Simulation summary

Crystal; Space group; System; Theory; Remark; Result
ZnAg4Ba; No. 187; -; MACE-MPA-0 (machine-learned potential); -; bulk modulus 48 GPa
YAg2Al; Fm-3m; (110) surface, 11.9 Å film; HISS; doubtful: it includes the strain energy of another functional's geometry; surface energy 1.20 J/m²